| compound | symmetry | theory | result |
|---|---|---|---|
| Br1 Cl2 H1 K4 | P2/m | r²SCAN+rVV10 | ΔE_f -1.69 eV atom⁻¹ |
| Al4 Au1 Ca2 Ga3 | P-4m2 | DFT (r2SCAN) | shear modulus 35.0 GPa; Young's modulus 90.1 GPa; transverse contraction ratio 0.29; theoretical density 4.97 g/cm^3; bulk modulus (K) 69.4 GPa; universal elastic anisotropy index 0.33 |
| B4 Ho1 Ni1 | I4/mmm | DFT (r2SCAN) | ρλ product along the least favorable axis 23.3 ×10⁻¹⁶ Ω m² |
| PSeAt | P21/c | r²SCAN+rVV10 | ΔE_f -0.01 eV atom⁻¹ |